Simulation summary

When C4N5S3 (P-1) is calculated with vdW-DF2, the density of states within about 0.4 eV of the Fermi level is 0.186 states/eV per atom.
We ran PBEsol+D3(BJ) on CH3Cl3Sn (Pnma) (+2.4% shear strain between [001] and [010]) and found that its calculated band gap is 3.74 eV.
We ran HSE12s on Pd3WSSe4 (P3m1) and found that its calculated band gap is 0.00 eV.
We ran TM on UBC (uranium borocarbide) (Cmcm) ((001) plane strained biaxially by +2.4%) and found that its density of states within about 0.2 eV of the Fermi level is 1.169 states/eV per atom, its energy relative to the unstrained cell is 19.52 meV/atom and its mean in-plane stress, positive in tension is 10.93 GPa.
When VMo5Si2 (P-4m2) is calculated with DFT-PBEsol, the formation energy is -0.43 eV/atom.
When UNiCu4 (F-43m) is calculated with DFT-PBEsol, the shear modulus (Hill average) is 70.10 GPa, the Young's modulus (Hill average) is 185.0 GPa, the elastic constant C11 is 259.4 GPa, the elastic constant C12 is 126.2 GPa, the elastic constant C44 is 72.54 GPa and the Poisson's ratio (Hill average) is 0.319.
We ran DFT-PBEsol on In2PAs (Pm) (+1% biaxial strain in the (100) plane) and found that its calculated band gap is 0.00 eV.
We ran optPBE-vdW on VTe2 (vanadium ditelluride) (P-6m2) (spin-unpolarized) and found that its density of states within about 0.2 eV of the Fermi level is 1.263 states/eV per atom and its energy relative to the ferromagnetic start is 95.20 meV per V atom.
When PbGeSeO6 (P312) (-1.5% uniaxial strain along [0001]) is calculated with DFT-PBEsol, the calculated band gap is 1.43 eV.
When WIr2Co (Amm2) is calculated with MS-B86bl, the calculated band gap is 0.00 eV.
We ran r²SCAN+D3(BJ) on C18H18Br2N2O2 (P-1) (pressurized to 2 GPa) and found that its calculated band gap is 3.46 eV.
We ran MS2 on AgGa2PSe2 (I-4m2) and found that its calculated smallest direct gap is 0.672 eV.
When Ruddlesden-Popper strontium orthostannate (I4/mmm) (-3% [110] uniaxial strain, lateral dimensions fixed) is calculated with DFT-r2SCAN, the energy relative to the unstrained cell is 9.804 meV/atom and the uniaxial stress, positive in tension is -6.876 GPa.
We ran DFT-PBEsol on Pb4Sn2S3Se3 (Cm) (-1.5% biaxial strain in the (100) plane) and found that its energy relative to the unstrained cell is 2.654 meV/atom and its mean in-plane stress, positive in tension is -1.082 GPa.
When LaYAl2O6 (R32) is calculated with DFT-PBEsol, the lowest optical phonon at the zone centre (negative if imaginary) is -87.84 cm⁻¹, the mean electronic relative permittivity is 4.511, the long-wavelength refractive index (mean over directions) is 2.124 and the birefringence (extraordinary less ordinary index) is -0.036.
We ran TASK on FePtCu2 (I-4m2) and found that its density of states within about 0.2 eV of the Fermi level is 0.559 states/eV per atom, its mean Fermi velocity is 3.499 10⁵ m/s, its spin polarisation near the Fermi level is -61.20 % and its largest spin moment on one atom is 3.441 μB.